First-principles data

With BEEF-vdW on rescaled rev-vdW-DF2 geometries, we obtain for Si in place of one Mo atom 2.4 Å below the Si-terminated hexagonal MoSi2(10-11) surface (remark: the same calculation in rev-vdW-DF2 missed its lab check on pure metals) a Si_Mo defect formation energy with chemical potentials from solid Si and solid Mo of 3.24 eV and an energy of segregation from the corresponding site 4.6 Å deep to this site (negative if favorable) of -1.01 eV.
Calculations on an O atom (neighbours Ga at 1.88 Å (which has 5 O), Zn at 1.99 Å (4 O), In at 2.09 Å (5 O)) in amorphous In-Ga-Zn-O (In:Ga:Zn = 2:1:2) (non-defective cell, melt-quench realization 1, spectrum broadened by 1 eV, photon energies calibrated using the experimental ZnO peak) with r2SCAN with a full core hole (remark: such values missed their lab check; a learned potential made the glass) yield an O K-edge absorption threshold (taken at a cross-section of 0.25 Mb) of 531.63 eV, a centroid energy of the O K-edge absorption spectrum between 528 and 548 eV of 538.41 eV, a photon energy of the 1st of 3 absorption maxima at the oxygen K edge of 534.0 eV, an O K-edge XAS peak position (peak 2 of 3) of 535.5 eV and an E_peak (O K-edge absorption, peak 3 of 3) of 542.8 eV.
With r2SCAN + defect scattering theory, we obtain for a substitutional Re dopant (Re_Rh) in Rh [Fm-3m] a specific residual resistivity (dilute limit) of 1.74 μΩ cm per at.%.
With rev-vdW-DF2, we obtain for scission of chemisorbed CH3CCC(CH3)O into adsorbed CH3C(O)CCCH2 and adsorbed H on CsCl-type RuSi(110) with Ru/Si termination (remark: not checked against measurements) a reaction energy relative to isolated adsorbed species, without coadsorbate interactions of 0.38 eV.
With scalar-relativistic r2SCAN, we obtain for the isolated neutral Na–Sn diatomic system (energetically lowest electronic state obtained) a HOMO eigenvalue at an interatomic distance of 2 Å of -4.18 eV, a HOMO eigenvalue at an interatomic distance of 2.2 Å of -4.08 eV and a HOMO eigenvalue at an interatomic distance of 2.4 Å of -3.89 eV.
With rev-vdW-DF2, we obtain for CH3CH2CH2CH* on Ir(211) a closest C(ads)–Ir(surf) contact of 2.07 Å and a r_max(C–C), adsorbate-internal bonds of 1.54 Å.
Calculations on Al on the Hf site (Al_Hf) in HfZrO4 (hafnium zirconium oxide) [Pc] (polar orthorhombic phase, Hf and Zr in alternate (001) planes, charge 0, spin 1/2, about C1 symmetry, nucleus: Hf with 7 O at 2.04 to 2.27 Å, 3.73 Å from the atom with the most spin) with DD-PBE0 on HSE06 geometries (remark: a lower, rearranged state exists) yield a Voronoi atomic spin population ρ of -0.001 electrons.
With harmonic transition-state theory on r2SCAN+rVV10//rev-vdW-DF2, we obtain for the reaction Ru(CH3C(CH)C(CH2)CH3)(CO)3* → Ru(CO)3* + CH3C(CH)C(CH2)CH3* on Ru(10-11) (remark: the same calculation in rev-vdW-DF2 missed its lab check on barriers; a ligand is bound by another atom than usual) a 300 °C reverse rate constant per site at unit coverages, log10(k/s⁻¹) of 7.4.
Calculations on ion-pair production in the gas phase (e + ZrCl4(NH3) → NH3⁺ + ZrCl4⁻ + e) with B2GP-PLYP-D3(BJ)//ωB97X-D3(BJ) (remark: not checked against measurements) yield a thermochemical threshold at 0 K of 9.49 eV.
Calculations on intermediate 2 of the aqueous Ga(OH)2(H2O)-AsH2 + H3PO4 reaction (Ga-As bond breaking, cluster model of GaAs) (2 further explicit waters, etchant at 1 mol/L, a path on which the metal first binds the new group; at this point: with the bond whole and a new group other than water on the metal) with ωB97M-V/SMD//B3LYP-D4 yield a WBI of the Ga–As bond to the leaving group of 0.73, an IAO partial charge of the central Ga of 1.19 e and a charge of the departing As atom in the intrinsic atomic orbital basis of 0.42 e.
With r2SCAN, we obtain for chlorine interstitial at the Lomer edge dislocation in Si [Fd-3m] (Burgers vector 1/2⟨110⟩, line along ⟨110⟩, glide plane (001), core structure: 5/7 ring, one defect per 15.4 Å of line) (remark: not checked against measurements; the crystal between the cell's cores is strongly sheared) a Fermi level above the bulk VBM at which the defect in the bulk changes between charge states +1 and 0 of 0.74 eV.
Calculations on the transformation of HF plus SiH(GeH3)(SiH3)2 into SiF(GeH3)(SiH3)2 plus H2 under aqueous conditions (non-ionized species at 1 mol·L⁻¹ in pure water, solvent not modeled explicitly) with ωB97M-V/C-PCM//B3LYP-D4 (remark: checked against only a few measurements) yield a free-energy change ΔG from reactants to products at 25 °C of -71.0 kJ mol⁻¹.
Calculations on F on O's site in amorphous In2O3 (at an O site originally bonded to In at 2.12 Å, In at 2.12 Å, In at 2.18 Å, In at 2.25 Å, Fermi level at the conduction band minimum, against ½F2 and ½O2) with HSE06 (relaxed in HSE06) (remark: a learned potential made the glass; not checked against measurements; one site in one model; the ion has left its site, so it's more like an interstitial near a neutral vacancy) yield a charged-state formation energy (q = -1) of 1.62 eV.
With r2SCAN with HSE06 band edges, we obtain for Cd on the Al site (Cd_Al) in wurtzite AlN (remark: a further charge may be stable; this method missed its lab check) a maximum stable charge state, q_max of 0.00 e and a lowest value of q among the stable charge states of -1 e.
With transition-state theory on r2SCAN+rVV10, we obtain for WCl5 adsorbed on amorphous SiO2 with 4.1 OH per nm² (1.45 nm² cell) (remark: not checked against measurements; one patch of a glass that a learned potential made; the slab has a lower form) a kB T² d ln k_des/dT for molecular desorption at 250 °C of 1.09 eV, a log10 A (s⁻¹), molecular desorption, 250 °C of 18.0, a log10 k_des (k_des in s⁻¹) for desorption of the intact molecule at 150 °C of 5.0, a log10 k_des (k_des in s⁻¹) for desorption of the intact molecule at 250 °C of 7.5, a log10 k_des (k_des in s⁻¹) for desorption of the intact molecule at 350 °C of 9.2 and a log10 k_des (k_des in s⁻¹) for desorption of the intact molecule at 450 °C of 10.4.
Calculations on the aqueous oxidation of the Si-Sn bond of Si(OH)3-SnH3 (a cluster model of SiGeSn) by HO2⁻ (3 further explicit waters, etchant at 1 mol/L, multistep oxidation) with ωB97M-V/C-PCM//B3LYP-D4 (remark: this method missed its lab check) yield a Gibbs free energy of the reactant complex relative to the separated reactants at 25 °C of -26.4 kJ mol⁻¹, a Gibbs energy of activation Δ‡G for TS1 measured from the isolated reactants (formation of the Si-O bond, 25 °C) of 10.1 kJ mol⁻¹, a G(adduct intermediate) − G(separated reactants) at 25 °C of -21.2 kJ mol⁻¹ and a Gibbs free energy change from the separated reactants to the product complex at 25 °C of -464.6 kJ mol⁻¹.
With RPBE, we obtain for the antiphase boundary on (0 0 1) with displacement vector 1/2[1 0 0] in fluorite CoSi2 (remark: not checked against measurements) an antiphase boundary (APB) energy of 0.609 J/m².
Calculations on Si(OH)2F-H oxidation at the Si-H bond (oxidant: H2O2, solvent: water) (explicit solvation by 3 extra waters, 1 molar etchant, oxidation in more than one elementary step) with LC-ωPBE-D3(BJ)/SMD//B3LYP-D4 (remark: this method missed its lab check; the change with temperature is unreliable) yield a common logarithm of the transition-state theory (TST) rate per bond per second in 1 molar etchant at 80 °C of -6.5.
With HISS, we obtain for N occupying the oxygen site in amorphous 2:1:3 In-Ga-Zn oxide (O site with original O–In bond lengths of 2.19, 2.22, 2.23 and 2.25 Å, EF at the CBM, referenced to ½N2 and ½O2) (remark: a learned potential made the glass; not checked against measurements, and a related check on crystals missed; a single hole may be bound too weakly; one site in one model; includes a lasting rearrangement of the glass) a charged-state formation energy (q = 0) of 4.94 eV.
Calculations on the ionization equilibrium [RuO4] + H2O ⇌ H⁺ + [RuO4(OH)]⁻ in water with ωB97M-V/SMD//B3LYP-D4 with no outer waters and a literature proton hydration energy (remark: this method missed its lab check; the method's mean absolute error on like measurements is 4.1 log units) yield a dissociation constant (pKa, 25 °C) of 22.1 and a ΔrG° at 25 °C of 126.4 kJ mol⁻¹.
With r2SCAN, we obtain for a Ga dangling bond back-bonded to three N atoms near the interface of Si3N4 on the polar faces of GaN (0.6 Å into the GaN from interface 1, the Ga face, (0001), of GaN against Si3N4, total charge 0, reaction: among the atoms of Ga-H + HF, a step that breaks Ga-H, Ga-F, Si-F and N-H and forms Ga-F and H-H) (remark: one path at one site in one model; a more direct path may be much lower; not checked against measurements) a forward barrier height of 1.53 eV and an activation energy for the reverse reaction, Ea,r of 1.08 eV.
Calculations on an O vacancy near the interface of amorphous SiO2 on amorphous InGaZnO4 (model 2) (4.2 Å into the amorphous InGaZnO4 from interface 1, at a site bonded to 3 Ga) with HSE06 (remark: one site in one model) yield a net spin polarization N↑ − N↓ in charge state 0 of 0.00 μB and a smallest Ga-Ga interatomic distance across the vacant site (charge state 0) of 2.77 Å.
Calculations on a Zn atom (bonded to 4 O; 3.83 Å from the defect) at interstitial H (charge +1; as a hydroxyl; nearest metals Zn at 2.5 Å, Zn at 2.5 Å, Zn at 2.6 Å, Zn at 2.6 Å and Zn at 2.6 Å) in amorphous indium zinc oxide with an atomic In:Zn ratio of 1:3 with r2SCAN (remark: not checked against measurements; a learned potential made the glass; includes a lasting rearrangement of the glass; without the cell's charged background, about 0.2 eV higher per unit of positive charge; with the core hole its sign may differ) yield a Zn 1s BE shift (initial state only) vs. mean Zn BE of the defect-free film of 0.14 eV and an initial-state chemical shift of the Zn 1s XPS binding energy from the same atom's defect-free value of -0.07 eV.
With RPBE//r2SCAN+rVV10, we obtain for the reaction Y* + F* + HCOOH(g) → Y(HCOO)* + HF(g) at a top Y atom (originally bonded to 8 F) on YF3(010) (simulation cell with a 1.66 nm² cross-section parallel to the surface) (remark: not checked against measurements) an energy of reaction for ligand uptake of 0.40 eV.